{"compound": "B33 PtHf", "method": "r2SCAN", "optical reflectivity R at 450 nm [%]": 45, "optical reflectivity R at 550 nm [%]": 50, "optical reflectivity R at 633 nm [%]": 53, "optical reflectivity R at 650 nm [%]": 53}
{"compound": "NiMnCaAs2", "space_group": "#119", "method": "r2SCAN", "optical reflectivity R at 450 nm [%]": 40, "optical reflectivity R at 550 nm [%]": 37, "optical reflectivity R at 633 nm [%]": 42, "optical reflectivity R at 650 nm [%]": 43}
{"compound": "ZrTiCo2", "space_group": "P4/mmm", "method": "r2SCAN", "optical reflectivity R at 450 nm [%]": 52, "optical reflectivity R at 550 nm [%]": 48, "optical reflectivity R at 633 nm [%]": 49, "optical reflectivity R at 650 nm [%]": 48}
{"compound": "W4V2Nb3", "space_group": "#164", "method": "r2SCAN", "optical reflectivity R at 450 nm [%]": 58, "optical reflectivity R at 550 nm [%]": 58, "optical reflectivity R at 633 nm [%]": 60, "optical reflectivity R at 650 nm [%]": 60}
{"compound": "ScMg3Zr3", "space_group": "P63/m", "method": "r2SCAN", "optical reflectivity R at 450 nm [%]": 59, "optical reflectivity R at 550 nm [%]": 57, "optical reflectivity R at 633 nm [%]": 58, "optical reflectivity R at 650 nm [%]": 57}
{"compound": "A-site-ordered perovskite YCu3Mn4O12", "space_group": "Im-3", "method": "r²SCAN+U", "optical reflectivity R at 450 nm [%]": 27, "optical reflectivity R at 550 nm [%]": 26, "optical reflectivity R at 633 nm [%]": 25, "optical reflectivity R at 650 nm [%]": 26}
{"compound": "Zn5Ni2Ca", "space_group": "#71", "method": "r2SCAN", "optical reflectivity R at 450 nm [%]": 61, "optical reflectivity R at 550 nm [%]": 60, "optical reflectivity R at 633 nm [%]": 69, "optical reflectivity R at 650 nm [%]": 71}
{"compound": "InAgMg", "space_group": "#107", "method": "r2SCAN", "optical reflectivity R at 450 nm [%]": 79, "optical reflectivity R at 550 nm [%]": 73, "optical reflectivity R at 633 nm [%]": 70, "optical reflectivity R at 650 nm [%]": 69}
{"compound": "CuAuGa", "space_group": "P42/mmc", "method": "r2SCAN", "optical reflectivity R at 450 nm [%]": 67, "optical reflectivity R at 550 nm [%]": 71, "optical reflectivity R at 633 nm [%]": 66, "optical reflectivity R at 650 nm [%]": 65}
{"compound": "Ga2IrHf6", "space_group": "#189", "method": "r2SCAN", "optical reflectivity R at 450 nm [%]": 49, "optical reflectivity R at 550 nm [%]": 49, "optical reflectivity R at 633 nm [%]": 50, "optical reflectivity R at 650 nm [%]": 51}
{"compound": "In5Bi3", "space_group": "I4/mcm", "method": "r²SCAN+rVV10", "optical reflectivity R at 450 nm [%]": 81, "optical reflectivity R at 550 nm [%]": 82, "optical reflectivity R at 633 nm [%]": 83, "optical reflectivity R at 650 nm [%]": 82}
{"compound": "In2Mg", "space_group": "#63", "method": "r2SCAN", "optical reflectivity R at 450 nm [%]": 90, "optical reflectivity R at 550 nm [%]": 90, "optical reflectivity R at 633 nm [%]": 90, "optical reflectivity R at 650 nm [%]": 90}
{"compound": "Ga4Ir2NiSr", "space_group": "#166", "method": "r2SCAN", "optical reflectivity R at 450 nm [%]": 47, "optical reflectivity R at 550 nm [%]": 53, "optical reflectivity R at 633 nm [%]": 62, "optical reflectivity R at 650 nm [%]": 61}
{"compound": "GaAgCuMg3Y3", "space_group": "#174", "method": "r2SCAN", "optical reflectivity R at 450 nm [%]": 58, "optical reflectivity R at 550 nm [%]": 65, "optical reflectivity R at 633 nm [%]": 63, "optical reflectivity R at 650 nm [%]": 63}
{"compound": "BaPd2InSb", "space_group": "P4/nmm", "method": "r²SCAN+rVV10", "optical reflectivity R at 450 nm [%]": 40, "optical reflectivity R at 550 nm [%]": 56, "optical reflectivity R at 633 nm [%]": 63, "optical reflectivity R at 650 nm [%]": 64}
{"compound": "Zn3IrNi2", "space_group": "#164", "method": "r2SCAN", "optical reflectivity R at 450 nm [%]": 50, "optical reflectivity R at 550 nm [%]": 59, "optical reflectivity R at 633 nm [%]": 60, "optical reflectivity R at 650 nm [%]": 61}
{"compound": "Co8Mo", "space_group": "#139", "method": "r2SCAN", "optical reflectivity R at 450 nm [%]": 61, "optical reflectivity R at 550 nm [%]": 62, "optical reflectivity R at 633 nm [%]": 63, "optical reflectivity R at 650 nm [%]": 63}
{"compound": "Co3CaGe2", "space_group": "#191", "method": "r2SCAN", "optical reflectivity R at 450 nm [%]": 45, "optical reflectivity R at 550 nm [%]": 46, "optical reflectivity R at 633 nm [%]": 49, "optical reflectivity R at 650 nm [%]": 50}
{"compound": "Pd2Te3", "space_group": "#166", "method": "r²SCAN+rVV10", "optical reflectivity R at 450 nm [%]": 73, "optical reflectivity R at 550 nm [%]": 80, "optical reflectivity R at 633 nm [%]": 81, "optical reflectivity R at 650 nm [%]": 81}
{"compound": "Ga3NiSr4", "space_group": "#25", "method": "r2SCAN", "optical reflectivity R at 450 nm [%]": 45, "optical reflectivity R at 550 nm [%]": 46, "optical reflectivity R at 633 nm [%]": 52, "optical reflectivity R at 650 nm [%]": 53}
{"compound": "Ir2RhFe2Y2B4", "space_group": "#69", "method": "r2SCAN", "optical reflectivity R at 450 nm [%]": 44, "optical reflectivity R at 550 nm [%]": 49, "optical reflectivity R at 633 nm [%]": 51, "optical reflectivity R at 650 nm [%]": 51}
{"compound": "Au3CaGe", "space_group": "#129", "method": "r2SCAN", "optical reflectivity R at 450 nm [%]": 53, "optical reflectivity R at 550 nm [%]": 62, "optical reflectivity R at 633 nm [%]": 68, "optical reflectivity R at 650 nm [%]": 68}
{"compound": "YRhP", "space_group": "P213", "method": "r2SCAN", "optical reflectivity R at 450 nm [%]": 53, "optical reflectivity R at 550 nm [%]": 49, "optical reflectivity R at 633 nm [%]": 50, "optical reflectivity R at 650 nm [%]": 49}
{"compound": "RhMoNb2", "space_group": "#123", "method": "r2SCAN", "optical reflectivity R at 450 nm [%]": 60, "optical reflectivity R at 550 nm [%]": 67, "optical reflectivity R at 633 nm [%]": 69, "optical reflectivity R at 650 nm [%]": 68}